| formula | system | functional | remark | result |
|---|---|---|---|---|
| substrate-free HfO₂ film with a thickness of 8 cation layers, cut parallel to the (101) plane of the polar Pca21 crystal | polar axis c, with 1 × (OH⁻ added on the positive face and H⁺ added on the negative face) per 36 Å² cell | r2SCAN+rVV10 | not checked against measurements; sensitive to the arrangement of H | E_vac(P+ face) − E_vac(P− face) 0.19 eV; IP − IP_bare (each from the bulk valence band edge and averaged over both faces) -0.52 eV |
| substrate-free Hf₀.₅Zr₀.₅O₂ film with a thickness of 8 cation layers, cut parallel to the (101) plane of the polar Pca21 crystal | polar axis c, Hf and Zr in alternate planes, with 1 × (O replaced by 2 F) on each face per 37 Å² cell | LDA on r2SCAN+rVV10 geometries | not checked against measurements; it may have no barrier to the lower form; only metastable | E_vac(P+ face) − E_vac(P− face) -1.69 eV |